Calculated properties

Fe2TiO5 (C2/c) by r2SCAN+U -> incompressibility 205 GPa